1:2 ordered perovskite Ba3MgNb2O9 (external pressure of 5 GPa) was studied in DFT (r2SCAN), where its electron effective mass equals 0.77 m₀.

Within PET-OMat-S (machine-learned potential), alpha-LiAlO2 [R-3m] (+1% uniaxial strain along [0001], other dimensions held) (remark: doubtful: a control may not isolate what it is meant to, or may not be quite as described) is found to have a min. optical phonon freq. at Γ (imag. as negative) of 215.4 cm⁻¹.